Mg_Zr at the 180° domain wall on (010) in polar orthorhombic ZrO2 (space group Pca2_1), defect of charge -2 at (0, 0, 0) in paraelectric parent coordinates, one per 54 Å² of Pbca-like wall, tetragonal pattern inverted, polar layers unshifted, oxygen traversing the cation plane as the wall advances | PBEsol on r2SCAN+rVV10 geometries (remark: not checked against measurements; uncorrected for its images' field, which can attract the wall) | activation energy for the domain wall to step through the defect (easier direction) 0.728 eV | energy barrier for the domain wall to step through the defect in the harder direction 0.772 eV | highest overall energy barrier for domain-wall motion past the defect in the easier direction 0.740 eV | maximum cumulative energy rise as the domain wall passes the defect, harder direction 0.772 eV
interstitial Li at the 180° domain wall on (010) in polar orthorhombic (Pca21) Hf0.5Zr0.5O2, cations ordered in alternating (001) layers, Pbca-type wall reversing the tetragonal pattern but keeping polar-layer registry, q = +1 defect on the (0, 0, 0.5) site of the paraelectric parent cell, one per 53 Å² of wall, switching path with O going through the cation plane | LDA on r2SCAN+rVV10 geometries (remark: not checked against measurements; uncorrected for its images' field, which can attract the wall) | activation energy for the domain wall to step through the defect (easier direction) 0.801 eV | energy barrier for the domain wall to step through the defect in the harder direction 0.820 eV | highest overall energy barrier for domain-wall motion past the defect in the easier direction 0.899 eV | maximum cumulative energy rise as the domain wall passes the defect, harder direction 0.899 eV
Al in place of Hf paired with a vacancy of O at the 180° domain wall on (010) in polar orthorhombic (Pca21) HfO2, with the tetragonal pattern reversed and the polar layers in register, which is locally Pbca, charge +1, defect at (0, 0, 0) and (0.25, -0.25, 0.25) of the non-polar parent's cell, 3-fold O site, one defect per 53 Å² of wall, wall moving with oxygen crossing the cation plane | r2SCAN on r2SCAN+rVV10 geometries (remark: not checked against measurements; uncorrected for its images' field, which can attract the wall) | activation energy for the domain wall to step through the defect (easier direction) 0.994 eV | energy barrier for the domain wall to step through the defect in the harder direction 1.098 eV | highest overall energy barrier for domain-wall motion past the defect in the easier direction 1.158 eV | maximum cumulative energy rise as the domain wall passes the defect, harder direction 1.159 eV
V_O at the 180° (010) domain wall in orthorhombic Pca2_1 Hf0.5Zr0.5O2, with the tetragonal pattern kept and the polar layers in register, cations ordered in planes that alternate along c, at +1% biaxial strain across the polar axis, charge 0, defect at (0.25, 0.75, 0.25) of the non-polar parent's cell, 3-fold O site, one defect per 53 Å² of wall, wall moving with oxygen staying in its cation tetrahedron | r2SCAN+rVV10 (remark: not checked against measurements) | activation energy for the domain wall to step through the defect (easier direction) 0.053 eV | energy barrier for the domain wall to step through the defect in the harder direction 0.064 eV | highest overall energy barrier for domain-wall motion past the defect in the easier direction 0.257 eV | maximum cumulative energy rise as the domain wall passes the defect, harder direction 0.280 eV | barrier to domain-wall motion in the defect-free reference, same wall area 0.187 eV
oxygen vacancy point defect sitting on the 180° wall between polar domains, wall plane (11-20), in ZnO with the wurtzite (B4) structure, armchair-type IDB, defect with net charge +2e, defect coverage of one per 116 Å², planar wall displacement | LDA on r2SCAN+rVV10 geometries (remark: not checked against measurements; uncorrected for its images' field, which can attract the wall) | activation energy for the domain wall to step through the defect (easier direction) 0.729 eV | energy barrier for the domain wall to step through the defect in the harder direction 0.729 eV | highest overall energy barrier for domain-wall motion past the defect in the easier direction 1.235 eV | maximum cumulative energy rise as the domain wall passes the defect, harder direction 1.235 eV
La_Hf at the 180° domain wall on (110) in polar orthorhombic Hf0.5Zr0.5O2 (space group Pca2_1), with the tetragonal pattern reversed and the polar layers in register, cations ordered in planes that alternate along c, charge -1, defect at (0.5, 0.5, 0) of the non-polar parent's cell, one defect per 74 Å² of wall, wall moving with oxygen crossing the cation plane | r2SCAN on r2SCAN+rVV10 geometries (remark: not checked against measurements; depends on the cell's width; uncorrected for its images' field, which can attract the wall) | activation energy for the domain wall to step through the defect (easier direction) 0.164 eV | energy barrier for the domain wall to step through the defect in the harder direction 0.641 eV | highest overall energy barrier for domain-wall motion past the defect in the easier direction 0.603 eV | maximum cumulative energy rise as the domain wall passes the defect, harder direction 0.679 eV
Y_Hf at the 180° domain wall on (010) in polar orthorhombic HfO2 (space group Pca2_1), defect of charge -1 at (0, 0, 0) in paraelectric parent coordinates, one per 53 Å² of Pbca-like wall, tetragonal pattern inverted, polar layers unshifted, oxygen traversing the cation plane as the wall advances | r2SCAN on r2SCAN+rVV10 geometries (remark: not checked against measurements; uncorrected for its images' field, which can attract the wall) | activation energy for the domain wall to step through the defect (easier direction) 0.962 eV | energy barrier for the domain wall to step through the defect in the harder direction 0.997 eV | highest overall energy barrier for domain-wall motion past the defect in the easier direction 0.962 eV | maximum cumulative energy rise as the domain wall passes the defect, harder direction 0.997 eV
Ba replacing Al at the 180° (10-10) DW in wurtzite-phase AlN, zigzag inversion domain wall IDB*, defect charge -1, one defect in every 93 Å² of wall plane, wall held planar throughout its motion | PBEsol on r2SCAN+rVV10 geometries (remark: not checked against measurements; uncorrected for its images' field, which can attract the wall) | activation energy for the domain wall to step through the defect (easier direction) 3.543 eV | energy barrier for the domain wall to step through the defect in the harder direction 3.670 eV | highest overall energy barrier for domain-wall motion past the defect in the easier direction 3.769 eV | maximum cumulative energy rise as the domain wall passes the defect, harder direction 3.862 eV
protonic defect bonded to O at the (010) 180° domain wall of ferroelectric orthorhombic HfO2 (space group Pca2₁), Pbca-type wall (tetragonal X_2⁻ mode changes sign, polar layers in register), net charge +1, defect at fractional position (0.25, 0.75, 0.25) of the nonpolar parent, O site with CN = 3, wall area 53 Å² per defect, wall migration by the shift-across path (O crosses the cation plane) | LDA on r2SCAN+rVV10 geometries (remark: not checked against measurements; uncorrected for its images' field, which can attract the wall) | activation energy for the domain wall to step through the defect (easier direction) 0.807 eV | energy barrier for the domain wall to step through the defect in the harder direction 0.842 eV | highest overall energy barrier for domain-wall motion past the defect in the easier direction 0.936 eV | maximum cumulative energy rise as the domain wall passes the defect, harder direction 0.947 eV
W_Hf at the 180° domain wall on (010) in polar orthorhombic Hf0.5Zr0.5O2 (space group Pca2_1), cations ordered in alternating (001) layers, Pbca-type wall reversing the tetragonal pattern but keeping polar-layer registry, q = +2 defect on the (0, 0, 0) site of the paraelectric parent cell, one per 53 Å² of wall, switching path with O going through the cation plane | r2SCAN on r2SCAN+rVV10 geometries (remark: not checked against measurements; uncorrected for its images' field, which can attract the wall) | activation energy for the domain wall to step through the defect (easier direction) 0.891 eV | energy barrier for the domain wall to step through the defect in the harder direction 0.941 eV | highest overall energy barrier for domain-wall motion past the defect in the easier direction 1.096 eV | maximum cumulative energy rise as the domain wall passes the defect, harder direction 1.096 eV
La replacing Ga at the 180° (10-10) DW in wurtzite-phase GaN, zigzag inversion domain wall IDB*, defect charge 0, one defect in every 99 Å² of wall plane, wall held planar throughout its motion | HSE06 on r2SCAN+rVV10 geometries (remark: not checked against measurements) | activation energy for the domain wall to step through the defect (easier direction) 3.488 eV | energy barrier for the domain wall to step through the defect in the harder direction 3.761 eV | highest overall energy barrier for domain-wall motion past the defect in the easier direction 3.630 eV | maximum cumulative energy rise as the domain wall passes the defect, harder direction 3.761 eV | barrier to domain-wall motion in the defect-free reference, same wall area 3.425 eV
F_O at the 180° domain wall on (010) in polar orthorhombic Hf0.5Zr0.5O2 (space group Pca2_1), X_2^- mode changes sign across the DW, polar layers unshifted (locally Pbca), [001] layered cation ordering, q = +1, O_4c site at (0.25, 0.25, 0.25) in the nonpolar reference cell, 1 defect/53 Å² of DW, DW motion by O shifts across the cation plane | LDA on r2SCAN+rVV10 geometries (remark: not checked against measurements; uncorrected for its images' field, which can attract the wall) | activation energy for the domain wall to step through the defect (easier direction) 0.847 eV | energy barrier for the domain wall to step through the defect in the harder direction 0.870 eV | highest overall energy barrier for domain-wall motion past the defect in the easier direction 0.869 eV | maximum cumulative energy rise as the domain wall passes the defect, harder direction 0.884 eV
C_Hf at the 180° domain wall on (010) in polar orthorhombic Hf0.5Zr0.5O2 (space group Pca2_1), cations ordered in alternating (001) layers, Pbca-type wall reversing the tetragonal pattern but keeping polar-layer registry, q = 0 defect on the (0, 0, 0) site of the paraelectric parent cell, one per 53 Å² of wall, switching path with O going through the cation plane | LDA on r2SCAN+rVV10 geometries (remark: not checked against measurements) | activation energy for the domain wall to step through the defect (easier direction) 2.921 eV | energy barrier for the domain wall to step through the defect in the harder direction 2.945 eV | highest overall energy barrier for domain-wall motion past the defect in the easier direction 2.984 eV | maximum cumulative energy rise as the domain wall passes the defect, harder direction 2.990 eV | barrier to domain-wall motion in the defect-free reference, same wall area 0.766 eV
Yb replacing Al at the 180° (11-20) DW in wurtzite-phase AlN, armchair-type IDB, defect with net charge 0e, defect coverage of one per 107 Å², planar wall displacement | r2SCAN on r2SCAN+rVV10 geometries (remark: not checked against measurements) | activation energy for the domain wall to step through the defect (easier direction) 1.868 eV | energy barrier for the domain wall to step through the defect in the harder direction 1.868 eV | highest overall energy barrier for domain-wall motion past the defect in the easier direction 2.156 eV | maximum cumulative energy rise as the domain wall passes the defect, harder direction 2.156 eV | barrier to domain-wall motion in the defect-free reference, same wall area 2.048 eV
H replacing O at the 180° (21-30) DW in wurtzite-phase ZnO, IDB* wall with one kink per 2.5 unit cells, moving by kink propagation, q = +1, wall area per defect 89 Å² | r2SCAN+rVV10 (remark: not checked against measurements; uncorrected for its images' field, which can attract the wall) | activation energy for the domain wall to step through the defect (easier direction) 0.251 eV | energy barrier for the domain wall to step through the defect in the harder direction 0.252 eV | highest overall energy barrier for domain-wall motion past the defect in the easier direction 0.764 eV | maximum cumulative energy rise as the domain wall passes the defect, harder direction 0.777 eV
B replacing Al at the 180° (10-10) DW in wurtzite-phase AlN, IDB* (zigzag), biaxial (0001) strain of +2%, defect charge state 0, areal density on the wall 1/(93 Å²), wall motion with no bowing or kinks allowed | r2SCAN+rVV10 (remark: not checked against measurements) | activation energy for the domain wall to step through the defect (easier direction) 2.374 eV | energy barrier for the domain wall to step through the defect in the harder direction 2.393 eV | highest overall energy barrier for domain-wall motion past the defect in the easier direction 2.616 eV | maximum cumulative energy rise as the domain wall passes the defect, harder direction 2.616 eV | barrier to domain-wall motion in the defect-free reference, same wall area 2.525 eV
Mn_Hf at the 180° domain wall on (010) in polar orthorhombic Hf0.5Zr0.5O2 (space group Pca2_1), cations ordered in alternating (001) layers, Pbca-type wall reversing the tetragonal pattern but keeping polar-layer registry, q = 0 defect on the (0, 0, 0) site of the paraelectric parent cell, one per 53 Å² of wall, switching path with O going through the cation plane | r2SCAN+rVV10 (remark: not checked against measurements) | activation energy for the domain wall to step through the defect (easier direction) 0.795 eV | energy barrier for the domain wall to step through the defect in the harder direction 1.037 eV | highest overall energy barrier for domain-wall motion past the defect in the easier direction 1.063 eV | maximum cumulative energy rise as the domain wall passes the defect, harder direction 1.064 eV | barrier to domain-wall motion in the defect-free reference, same wall area 0.743 eV
Sr_Hf at the 180° domain wall on (100) in polar orthorhombic Hf0.5Zr0.5O2 (space group Pca2_1), with the tetragonal pattern reversed and the polar layers in register, cations ordered in planes that alternate along c, charge -2, defect at (0, 0, 0) of the non-polar parent's cell, one defect per 51 Å² of wall, wall moving with oxygen crossing the cation plane | HSE06 on r2SCAN+rVV10 geometries (remark: not checked against measurements; uncorrected for its images' field, which can attract the wall) | activation energy for the domain wall to step through the defect (easier direction) 0.086 eV | energy barrier for the domain wall to step through the defect in the harder direction 0.364 eV | highest overall energy barrier for domain-wall motion past the defect in the easier direction 0.469 eV | maximum cumulative energy rise as the domain wall passes the defect, harder direction 0.498 eV
W in place of Hf at the 180° domain wall on (010) in polar orthorhombic (Pca21) HfO2, with the tetragonal pattern kept and the polar layers in register, charge +2, defect at (0, 0, 0) of the non-polar parent's cell, one defect per 53 Å² of wall, wall moving with oxygen staying in its cation tetrahedron | PBEsol on r2SCAN+rVV10 geometries (remark: not checked against measurements; uncorrected for its images' field, which can attract the wall) | activation energy for the domain wall to step through the defect (easier direction) 0.440 eV | energy barrier for the domain wall to step through the defect in the harder direction 0.663 eV | highest overall energy barrier for domain-wall motion past the defect in the easier direction 0.811 eV | maximum cumulative energy rise as the domain wall passes the defect, harder direction 0.812 eV
La in place of Hf paired with a vacancy of O at the 180° domain wall on (010) in polar orthorhombic (Pca21) HfO2, with the tetragonal pattern reversed and the polar layers in register, which is locally Pbca, charge +1, defect at (0, 0, 0) and (0.25, -0.25, 0.25) of the non-polar parent's cell, 3-fold O site, one defect per 53 Å² of wall, wall moving with oxygen crossing the cation plane | r2SCAN+rVV10 (remark: not checked against measurements; the defect's form is only metastable; uncorrected for its images' field, which can attract the wall) | activation energy for the domain wall to step through the defect (easier direction) 0.780 eV | energy barrier for the domain wall to step through the defect in the harder direction 0.978 eV | highest overall energy barrier for domain-wall motion past the defect in the easier direction 1.018 eV | maximum cumulative energy rise as the domain wall passes the defect, harder direction 1.086 eV
Hf_Zr at the 180° domain wall on (100) in polar orthorhombic ZrO2 (space group Pca2_1), tetragonal motif maintained across the boundary, polar layers not offset, defect with charge 0 at (0, 0, 0) in the paraelectric parent cell, 51 Å² of boundary per defect, boundary motion via O ions shifting inside their own cation tetrahedra | r2SCAN on r2SCAN+rVV10 geometries (remark: not checked against measurements; the fixed cell favours places midway through a step; depends on the cell's width) | activation energy for the domain wall to step through the defect (easier direction) 0.233 eV | energy barrier for the domain wall to step through the defect in the harder direction 0.233 eV | highest overall energy barrier for domain-wall motion past the defect in the easier direction 0.236 eV | maximum cumulative energy rise as the domain wall passes the defect, harder direction 0.236 eV
La replacing Al at the 180° (21-30) DW in wurtzite-phase AlN, IDB* wall with one kink per 2.5 unit cells, moving by kink propagation, q = 0, wall area per defect 82 Å² | PBEsol on r2SCAN+rVV10 geometries (remark: not checked against measurements) | activation energy for the domain wall to step through the defect (easier direction) 0.662 eV | energy barrier for the domain wall to step through the defect in the harder direction 0.726 eV | highest overall energy barrier for domain-wall motion past the defect in the easier direction 1.105 eV | maximum cumulative energy rise as the domain wall passes the defect, harder direction 1.133 eV | barrier to domain-wall motion in the defect-free reference, same wall area 0.940 eV
Ga replacing Al at the 180° (10-10) DW in wurtzite-phase AlN, zigzag inversion domain wall IDB*, defect charge 0, one defect in every 93 Å² of wall plane, wall held planar throughout its motion | LDA on r2SCAN+rVV10 geometries (remark: not checked against measurements) | activation energy for the domain wall to step through the defect (easier direction) 3.034 eV | energy barrier for the domain wall to step through the defect in the harder direction 3.050 eV | highest overall energy barrier for domain-wall motion past the defect in the easier direction 3.097 eV | maximum cumulative energy rise as the domain wall passes the defect, harder direction 3.098 eV | barrier to domain-wall motion in the defect-free reference, same wall area 2.976 eV
Ce_Zr at the 180° domain wall on (010) in polar orthorhombic ZrO2 (space group Pca2_1), tetragonal motif maintained across the boundary, polar layers not offset, defect with charge 0 at (0, 0, 0) in the paraelectric parent cell, 54 Å² of boundary per defect, boundary motion via O ions shifting inside their own cation tetrahedra | r2SCAN+rVV10 (remark: not checked against measurements) | activation energy for the domain wall to step through the defect (easier direction) 0.069 eV | energy barrier for the domain wall to step through the defect in the harder direction 0.175 eV | highest overall energy barrier for domain-wall motion past the defect in the easier direction 0.362 eV | maximum cumulative energy rise as the domain wall passes the defect, harder direction 0.362 eV | barrier to domain-wall motion in the defect-free reference, same wall area 0.096 eV